Computed values

amorphous Ga-Zn oxide (Ga:Zn = 1:5), Zn atom (bonded to 4 O; 3.15 Å from the defect) at an O vacancy (charge 0; the missing O was bonded to 1 Ga and 2 Zn; nearest metals Zn at 1.6 Å, Zn at 1.6 Å, Ga at 1.6 Å, Zn at 3.2 Å and Zn at 3.4 Å); LAK on r2SCAN geometries (remark: such values missed their lab check; a learned potential made the glass; the sign means little, as η is near 1); ⁶⁷Zn NMR quadrupolar coupling parameter C_Q -22.2 MHz
amorphous phase of In-Ga-Zn-O with 5:1:6 cation stoichiometry, Zn atom (bonded to 5 O; 3.60 Å from the defect) at an O vacancy holding two H (charge 0; as two H on metals; the missing O was bonded to 1 In and 2 Zn; nearest metals Zn at 1.9 Å, In at 2.1 Å, Zn at 2.1 Å, Zn at 2.8 Å and Zn at 3.0 Å); HSE06 on r2SCAN geometries (remark: such values missed their lab check; a learned potential made the glass; includes a lasting rearrangement of the glass); ⁶⁷Zn NMR quadrupolar coupling parameter C_Q 13.0 MHz
amorphous Ga-Zn oxide (Ga:Zn = 1:1), Zn atom (bonded to 4 O; 3.51 Å from the defect) at interstitial H (charge -1; as H on metal; nearest metals Ga at 1.6 Å, Zn at 2.2 Å, Ga at 2.5 Å, Zn at 2.9 Å and Zn at 3.0 Å); HSE06 on r2SCAN geometries (remark: such values missed their lab check; a learned potential made the glass; usually not the lowest form at this charge); ⁶⁷Zn NMR quadrupolar coupling parameter C_Q -31.3 MHz
amorphous indium zinc oxide with an atomic In:Zn ratio of 1:2, Zn atom (bonded to 4 O at 1.92 to 2.02 Å), defect-free, quenched sample 7; DFT (r2SCAN) (remark: such values missed their lab check; a learned potential made the glass); ⁶⁷Zn NMR quadrupolar coupling parameter C_Q -14.0 MHz; quadrupole asymmetry parameter η 0.28
amorphous In-Zn oxide (In:Zn = 1:5), Zn atom (bonded to 4 O; 2.90 Å from the defect) at interstitial H (charge +1; as a hydroxyl; nearest metals Zn at 2.2 Å, Zn at 2.4 Å, Zn at 2.6 Å, Zn at 2.7 Å and In at 2.8 Å); DFT (r2SCAN) (remark: such values missed their lab check; a learned potential made the glass); ⁶⁷Zn NMR quadrupolar coupling parameter C_Q -20.7 MHz; quadrupole asymmetry parameter η 0.36
amorphous gallium zinc oxide with an atomic Ga:Zn ratio of 1:2, Zn atom (bonded to 4 O; 2.72 Å from the defect) at an O vacancy (charge 0; the missing O was bonded to 1 Ga and 3 Zn; nearest metals Zn at 1.4 Å, Ga at 1.7 Å, Zn at 2.5 Å, Zn at 2.7 Å and Zn at 2.8 Å); LAK on r2SCAN geometries (remark: such values missed their lab check; a learned potential made the glass); ⁶⁷Zn NMR quadrupolar coupling parameter C_Q 26.6 MHz
amorphous Ga-Zn oxide (Ga:Zn = 2:1), Zn atom (with a share of the trapped electrons; neighbours O at 2.10, 2.12 and 2.14 Å; nearest metal Ga at 2.43 Å; 4.0 Å from the defect) at interstitial H (charge -1; as a hydroxyl; nearest metals Ga at 2.4 Å, Zn at 2.7 Å, Ga at 2.8 Å, Ga at 3.0 Å and Ga at 3.0 Å); DFT (r2SCAN) (remark: such values missed their lab check; a learned potential made the glass; metals trap two of the electrons); ⁶⁷Zn NMR quadrupolar coupling parameter C_Q -18.3 MHz; quadrupole asymmetry parameter η 0.85
amorphous phase of In-Ga-Zn-O with 2:1:3 cation stoichiometry, Zn atom (bonded to 5 O; to 4 O without the defect; 2.49 Å from the defect) at interstitial H (charge -1; as a hydroxyl; nearest metals Zn at 2.5 Å, Zn at 2.5 Å, In at 2.7 Å, Ga at 2.7 Å and Zn at 3.2 Å); LAK on r2SCAN geometries (remark: such values missed their lab check; a learned potential made the glass; it may ionize in a larger cell; metals trap two of the electrons, and in HSE06 such forms are almost never as stable as charge +1; the sign means little, as η is near 1); ⁶⁷Zn NMR quadrupolar coupling parameter C_Q 15.4 MHz
amorphous phase of In-Ga-Zn-O with 1:3:6 cation stoichiometry, Zn atom (bonded to 4 O; 3.15 Å from the defect) at interstitial H (charge +1; as a hydroxyl; nearest metals Zn at 2.4 Å, Zn at 2.4 Å, Zn at 2.5 Å, In at 2.8 Å and Ga at 2.8 Å); LAK on r2SCAN geometries (remark: such values missed their lab check; a learned potential made the glass; includes a lasting rearrangement of the glass); ⁶⁷Zn NMR quadrupolar coupling parameter C_Q 8.8 MHz
reduced-density amorphous InGaZnO₄ (ρ = 4.75 g cm⁻³), Zn atom (bonded to 4 O; 2.98 Å from the defect) at an O vacancy (charge +2; the missing O was bonded to 1 In, 1 Ga and 2 Zn; nearest metals Zn at 1.9 Å, Ga at 2.2 Å, In at 2.6 Å, Zn at 2.7 Å and Zn at 3.0 Å); LAK on r2SCAN geometries (remark: such values missed their lab check; a learned potential made the glass; includes a lasting rearrangement of the glass); ⁶⁷Zn NMR quadrupolar coupling parameter C_Q 34.2 MHz
amorphous phase of In-Ga-Zn-O with 1:4:1 cation stoichiometry, Zn atom (bonded to 4 O; 2.73 Å from the defect) at an O vacancy (charge 0; the missing O was bonded to 2 Ga; nearest metals Ga at 1.7 Å, Ga at 1.7 Å, Zn at 2.7 Å, Ga at 2.9 Å and Zn at 3.1 Å); LAK on r2SCAN geometries (remark: such values missed their lab check; a learned potential made the glass); ⁶⁷Zn NMR quadrupolar coupling parameter C_Q -21.3 MHz
amorphous indium zinc oxide with an atomic In:Zn ratio of 1:1, Zn atom (bonded to 4 O; 2.85 Å from the defect) at interstitial H (charge +1; as a hydroxyl; nearest metals Zn at 2.3 Å, Zn at 2.3 Å, Zn at 2.6 Å, Zn at 2.9 Å and In at 3.0 Å); DFT (r2SCAN) (remark: such values missed their lab check; a learned potential made the glass; the sign means little, as η is near 1); ⁶⁷Zn NMR quadrupolar coupling parameter C_Q 21.1 MHz; quadrupole asymmetry parameter η 0.90
amorphous indium zinc oxide with an atomic In:Zn ratio of 1:3, Zn atom (bonded to 4 O; 3.11 Å from the defect) at interstitial H (charge +1; as a hydroxyl; nearest metals Zn at 2.4 Å, Zn at 2.4 Å, Zn at 2.6 Å, In at 2.6 Å and In at 2.9 Å); HSE06 on r2SCAN geometries (remark: such values missed their lab check; a learned potential made the glass); ⁶⁷Zn NMR quadrupolar coupling parameter C_Q 13.2 MHz
amorphous phase of In-Ga-Zn-O with 5:1:3 cation stoichiometry, Zn atom (bonded to 4 O; 3.58 Å from the defect) at an O vacancy holding one H (charge -1; as H on metal; the missing O was bonded to 2 In, 1 Ga and 1 Zn; nearest metals Ga at 1.8 Å, In at 2.1 Å, In at 2.2 Å, Zn at 2.2 Å and In at 3.5 Å); HSE06 on r2SCAN geometries (remark: such values missed their lab check; a learned potential made the glass; it may ionize in a larger cell; metals trap two of the electrons, and in HSE06 such forms are almost never as stable as charge +1; the sign means little, as η is near 1); ⁶⁷Zn NMR quadrupolar coupling parameter C_Q -24.0 MHz
amorphous indium zinc oxide with an atomic In:Zn ratio of 5:1, Zn atom (bonded to 4 O; 3.70 Å from the defect) at an O vacancy holding one H (charge +1; as H on metal; the missing O was bonded to 4 In; nearest metals In at 2.0 Å, In at 2.4 Å, In at 2.4 Å, In at 2.9 Å and In at 3.4 Å); DFT (r2SCAN) (remark: such values missed their lab check; a learned potential made the glass); ⁶⁷Zn NMR quadrupolar coupling parameter C_Q 25.5 MHz; quadrupole asymmetry parameter η 0.46
amorphous phase of In-Ga-Zn-O with 3:1:1 cation stoichiometry, Zn atom (neighbours O at 1.89, 1.95, 2.02 and 2.06 Å; nearest metal In at 3.03 Å; 2.35 Å from the defect) at interstitial H (charge +1; as a hydroxyl; nearest metals Zn at 2.4 Å, Zn at 2.4 Å, In at 2.7 Å, In at 2.9 Å and Ga at 3.0 Å); LAK on r2SCAN geometries (remark: such values missed their lab check; a learned potential made the glass); ⁶⁷Zn NMR quadrupolar coupling parameter C_Q 32.0 MHz; quadrupole asymmetry parameter η 0.08
amorphous Ga-Zn oxide (Ga:Zn = 5:1), Zn atom (bonded to 4 O; 3.95 Å from the defect) at interstitial H (charge -1; as a hydroxyl; nearest metals Ga at 2.5 Å, Ga at 2.5 Å, Ga at 2.5 Å, Zn at 2.6 Å and Ga at 3.2 Å); LAK on r2SCAN geometries (remark: such values missed their lab check; a learned potential made the glass; metals trap two of the electrons); ⁶⁷Zn NMR quadrupolar coupling parameter C_Q -17.4 MHz
amorphous indium zinc oxide with an atomic In:Zn ratio of 2:1, Zn atom (neighbours O at 1.94, 1.97, 1.98 and 2.05 Å; nearest metal Zn at 2.49 Å; 3.64 Å from the defect) at interstitial H (charge +1; as a hydroxyl; nearest metals In at 2.6 Å, In at 2.7 Å, In at 2.7 Å, Zn at 2.8 Å and In at 2.9 Å); DFT (r2SCAN) (remark: such values missed their lab check; a learned potential made the glass; includes a lasting rearrangement of the glass); ⁶⁷Zn NMR quadrupolar coupling parameter C_Q 26.8 MHz; quadrupole asymmetry parameter η 0.45
amorphous phase of In-Ga-Zn-O with 1:1:2 cation stoichiometry, Zn atom (bonded to 4 O and 1 H; to 4 O without the defect; 1.97 Å from the defect) at an O vacancy holding two H (charge 0; as two H on metals; the missing O was bonded to 1 In, 1 Ga and 2 Zn; nearest metals In at 2.1 Å, Zn at 2.1 Å, Zn at 2.1 Å, Ga at 2.5 Å and Zn at 3.4 Å); LAK on r2SCAN geometries (remark: such values missed their lab check; a learned potential made the glass); ⁶⁷Zn NMR quadrupolar coupling parameter C_Q -7.4 MHz
amorphous phase of In-Ga-Zn-O with 1:1:4 cation stoichiometry, Zn atom (bonded to 4 O; 3.12 Å from the defect) at an O vacancy with one H 3.0 Å away (charge -1; as H on metal; the missing O was bonded to 1 In and 2 Zn; the metals nearest to the vacant site are In at 1.5 Å, Zn at 1.7 Å, Zn at 2.6 Å, Ga at 3.1 Å and Zn at 3.1 Å); DFT (r2SCAN) (remark: such values missed their lab check; a learned potential made the glass; metals trap two of the electrons, and in HSE06 such forms are almost never as stable as charge +1); ⁶⁷Zn NMR quadrupolar coupling parameter C_Q 22.6 MHz; quadrupole asymmetry parameter η 0.57
amorphous phase of In-Ga-Zn-O with 1:3:2 cation stoichiometry, Zn atom (bonded to 3 O; to 4 O without the defect; 1.77 Å from the defect) at an O vacancy (charge 0; the missing O was bonded to 1 In and 2 Zn; nearest metals Zn at 1.8 Å, In at 1.8 Å, Zn at 1.8 Å, In at 3.4 Å and In at 3.4 Å); DFT (r2SCAN) (remark: such values missed their lab check; a learned potential made the glass); ⁶⁷Zn NMR quadrupolar coupling parameter C_Q -15.2 MHz; quadrupole asymmetry parameter η 0.46